DFT results

interstitially incorporated O2 molecule in amorphous indium-zinc oxide (In:Zn molar ratio of 2:1), at a site beside a void where it rests at charge 0 as a triplet O2 molecule, with O bonded to Zn at 2.18 Å, In at 2.62 Å, and O bonded to In at 2.59 Å, Fermi level at the conduction band minimum, against O2 gas; HISS (remark: a learned potential made the glass; not checked against measurements, and a related check on crystals missed; without dispersion; one site in one model); formation energy in charge state 0 2.07 eV; formation energy in charge state -2 0.07 eV
Ir(211) with adsorbed BF; rev-vdW-DF2 (remark: this method missed its lab check); E_f [BH3(g)/HF(g)/H2(g) reference] -3.53 eV
adsorbed CH3CCH2 on the Si termination of C49-TiSi2(021) (indexed with a < c < b); RPBE//rev-vdW-DF2 (remark: the same calculation in rev-vdW-DF2 missed its lab check); formation energy ΔEf with respect to gaseous CH4 and H2 3.30 eV
interstitial oxygen in amorphous indium zinc oxide (In:Zn = 1:5), at a site where it rests at charge 0 as a peroxide ion, with O bonded to Zn at 2.05 Å, In at 2.39 Å, and O bonded to Zn at 2.03 Å, Zn at 2.22 Å, Fermi level at the conduction band minimum, against ½O2; HSE06 (relaxed in HSE06) (remark: a learned potential made the glass; not checked against measurements, and a related check on crystals missed; one site in one model); formation energy in charge state 0 0.42 eV; formation energy in charge state -1 0.53 eV; formation energy in charge state -2 -0.42 eV
interstitial O in amorphous InGaZnO4, at a site where it rests at charge 0 as a peroxide ion, with O bonded to Ga at 2.00 Å, Zn at 2.28 Å, and O bonded to Ga at 1.93 Å, Zn at 2.14 Å, In at 2.43 Å, Fermi level at the conduction band minimum, against ½O2; DFT (r2SCAN) (remark: a learned potential made the glass; not checked against measurements, and a related check on crystals missed; one site in one model; includes a lasting rearrangement of the glass); formation energy in charge state -2 -0.82 eV
AlH(Me-amd) on Ni(111), Me-amd: N,N'-dimethylacetamidinate; optB88-vdW//rev-vdW-DF2 (remark: the same calculation in rev-vdW-DF2 missed its lab check; some starts fell apart, so it may be short-lived); reaction energy to form it from solid aluminum and gaseous CH4, NH3 and H2 1.61 eV
N_O defect in a-In-Ga-O (In/Ga = 1/2), at an O site originally bonded to Ga at 1.85 Å, In at 2.12 Å, In at 2.19 Å, Ga at 2.21 Å, Fermi level at the conduction band minimum, against ½N2 and ½O2; HISS (remark: a learned potential made the glass; not checked against measurements, and a related check on crystals missed; a single hole may be bound too weakly; one site in one model; a lower form of another sort isn't counted); formation energy in charge state 0 6.00 eV
Rh(211) with adsorbed CH2CCH; rev-vdW-DF2 (remark: this method missed its lab check); formation energy ΔEf with respect to gaseous CH4 and H2 2.27 eV